W(CO)6 on an initially clean (110) surface of GaAs, intact molecule, surface coverage 0.74 nm^-2
functional: r2SCAN+rVV10
d_min(O_ads···Ga_surf), nonbonded: 2.68 Å
largest Δr(W–C) upon adsorption: -0.018 Å